MgAgZn2 (space group P4/mmm), on the lattice of MgPdZn2 / DFT-PBEsol (remark: doubtful) / ρ0λ within the basal plane: 7.846 10⁻¹⁶ Ω m²
HfZrGe2 (space group #166), at the lattice parameters of HfTiGe2 / DFT-r2SCAN / ρ0λ within the basal plane: 37.65 10⁻¹⁶ Ω m² / (ρλ)_c: 29.42 10⁻¹⁶ Ω m²
CaLuNi2As2 (space group #164) / DFT-PBEsol / ρ0λ within the basal plane: 14.77 10⁻¹⁶ Ω m² / (ρλ)_c: 126.2 10⁻¹⁶ Ω m² / ν_VRH: 0.292 / longitudinal sound speed in the polycrystalline material: 4.639 km s⁻¹ / polycrystalline shear wave velocity: 2.513 km s⁻¹ / Debye temperature from elastic constants: 319.7 K
MgB (space group #166) / DFT (LDA) / ρ0λ within the basal plane: 11.03 10⁻¹⁶ Ω m² / (ρλ)_c: 19.21 10⁻¹⁶ Ω m²
IrNiCu4 (space group #123) / DFT-PBEsol / ρ0λ within the basal plane: 5.922 10⁻¹⁶ Ω m² / (ρλ)_c: 16.64 10⁻¹⁶ Ω m² / ν_VRH: 0.346 / longitudinal sound speed in the polycrystalline material: 5.018 km s⁻¹ / polycrystalline shear wave velocity: 2.436 km s⁻¹ / Debye temperature from elastic constants: 358.8 K
Sc2InAlC (space group #123) / DFT-PBEsol / ρ0λ within the basal plane: 50.51 10⁻¹⁶ Ω m² / (ρλ)_c: 50.92 10⁻¹⁶ Ω m² / ν_VRH: 0.195 / longitudinal sound speed in the polycrystalline material: 6.790 km s⁻¹ / polycrystalline shear wave velocity: 4.179 km s⁻¹ / Debye temperature from elastic constants: 537.8 K
Ru2Cu (space group #139) / DFT-r2SCAN / ρ0λ within the basal plane: 5.626 10⁻¹⁶ Ω m² / (ρλ)_c: 12.15 10⁻¹⁶ Ω m²
Rh2CuSi (space group #123) / DFT-r2SCAN / ρ0λ within the basal plane: 11.15 10⁻¹⁶ Ω m² / (ρλ)_c: 14.80 10⁻¹⁶ Ω m²
LaTiPt2Ga (space group #119) / DFT-PBEsol / ρ0λ within the basal plane: 12.68 10⁻¹⁶ Ω m² / (ρλ)_c: 50.07 10⁻¹⁶ Ω m² / ν_VRH: 0.402 / longitudinal sound speed in the polycrystalline material: 3.949 km s⁻¹ / polycrystalline shear wave velocity: 1.600 km s⁻¹ / Debye temperature from elastic constants: 200.5 K
LaRuRhP2 (space group I-4m2) / DFT-PBEsol / ρ0λ within the basal plane: 20.57 10⁻¹⁶ Ω m² / (ρλ)_c: 15.74 10⁻¹⁶ Ω m² / ν_VRH: 0.290 / longitudinal sound speed in the polycrystalline material: 5.167 km s⁻¹ / polycrystalline shear wave velocity: 2.810 km s⁻¹ / Debye temperature from elastic constants: 361.3 K
MoRuAl (space group #107) / DFT-r2SCAN / ρ0λ within the basal plane: 11.97 10⁻¹⁶ Ω m² / (ρλ)_c: 11.69 10⁻¹⁶ Ω m²
YCuZnAl (space group #160) / DFT-r2SCAN / ρ0λ within the basal plane: 11.93 10⁻¹⁶ Ω m² / (ρλ)_c: 16.95 10⁻¹⁶ Ω m²
ScZr2Mg (space group I-4m2) / optPBE-vdW / ρ0λ within the basal plane: 13.02 10⁻¹⁶ Ω m² / (ρλ)_c: 17.84 10⁻¹⁶ Ω m²
TiCoAl (space group I4mm), -0.5% uniaxial strain along [001] / DFT-PBEsol / ρ0λ within the basal plane: 12.15 10⁻¹⁶ Ω m² / (ρλ)_c: 13.02 10⁻¹⁶ Ω m² / energy difference ΔE with respect to the unstrained lattice: 0.163 meV per atom / uniaxial stress σ (positive in tension): -0.527 GPa
CaN2 (space group #139) / DFT-r2SCAN / ρ0λ within the basal plane: 13.73 10⁻¹⁶ Ω m² / (ρλ)_c: 6.493 10⁻¹⁶ Ω m²
Ba2Ag (space group I4/mmm) / BEEF-vdW / ρ0λ within the basal plane: 18.56 10⁻¹⁶ Ω m² / (ρλ)_c: 22.66 10⁻¹⁶ Ω m²
HfV2C3 (space group P-3m1) / DFT-PBEsol / ρ0λ within the basal plane: 13.81 10⁻¹⁶ Ω m² / (ρλ)_c: 16.23 10⁻¹⁶ Ω m² / ν_VRH: 0.211 / longitudinal sound speed in the polycrystalline material: 8.025 km s⁻¹ / polycrystalline shear wave velocity: 4.854 km s⁻¹ / Debye temperature from elastic constants: 745.0 K
PtAu (space group P63/mmc) / DFT-PBEsol / ρ0λ within the basal plane: 7.342 10⁻¹⁶ Ω m² / (ρλ)_c: 12.31 10⁻¹⁶ Ω m²
cubic ZrN, ε = +2.4% along [001], all other strain components zero / DFT-r2SCAN / ρ0λ within the basal plane: 6.687 10⁻¹⁶ Ω m² / (ρλ)_c: 7.008 10⁻¹⁶ Ω m² / energy difference ΔE with respect to the unstrained lattice: 10.80 meV per atom / uniaxial stress σ (positive in tension): 11.38 GPa
NbIrZn (space group #187) / GAM / ρ0λ within the basal plane: 10.87 10⁻¹⁶ Ω m² / (ρλ)_c: 6.872 10⁻¹⁶ Ω m²
Sr2PdGa3 (space group #187) / DFT-PBEsol / ρ0λ within the basal plane: 12.61 10⁻¹⁶ Ω m² / (ρλ)_c: 16.28 10⁻¹⁶ Ω m² / ν_VRH: 0.280 / longitudinal sound speed in the polycrystalline material: 3.869 km s⁻¹ / polycrystalline shear wave velocity: 2.139 km s⁻¹ / Debye temperature from elastic constants: 244.8 K
IrPt2 (space group I4/mmm) / DFT-r2SCAN / ρ0λ within the basal plane: 3.873 10⁻¹⁶ Ω m² / (ρλ)_c: 4.095 10⁻¹⁶ Ω m²
W2IrCo (space group #123), at the lattice parameters of W2IrRh / DFT-r2SCAN / ρ0λ within the basal plane: 7.674 10⁻¹⁶ Ω m² / (ρλ)_c: 13.81 10⁻¹⁶ Ω m²
TiNiCu (space group #107) / DFT-r2SCAN / ρ0λ within the basal plane: 12.41 10⁻¹⁶ Ω m² / (ρλ)_c: 19.41 10⁻¹⁶ Ω m²